1. amorphous phase of InGaZnO₄ (3 K/ps quench), O atom (bonded to 1 In, 1 Ga and 2 Zn at 1.93 to 2.26 Å), quenched sample no. 2, free of defects: r2SCAN (remark: such values missed their lab check; a learned potential made the glass) ¹⁷O QCC (C_Q) 1.65 MHz, quadrupole asymmetry parameter η 0.83
2. gas-phase reaction ZnF(OH) → ZnF + OH: ωB97M-V//PBE0-D3(BJ) (remark: not checked against measurements) ΔH_diss(298 K) of the bond 402.6 kJ/mol, Gibbs free energy of reaction at 298 K and 1 bar 361 kJ/mol, Gibbs free energy of reaction at 500 K and 1 bar 332 kJ/mol, Gibbs free energy of reaction at 700 K and 1 bar 304 kJ/mol
3. monoclinic HfO2 (P21/c), As on Hf's site, net spin 0 μB at charge +1 and 1 μB at charge 0: DD-r²SCAN (remark: one charge is never the lowest (negative U); such values missed their lab check) photoluminescence linewidth at 0 K for recombination of a conduction-band electron with the defect in charge state +1 0.56 eV
4. elementary step CH₃CH* + O* → CH₃C* + OH* on Mo(111): r²SCAN+rVV10//rev-vdW-DF2 (remark: not checked against measurements) surface reaction energy ΔE, each adsorbate in its own cell -0.06 eV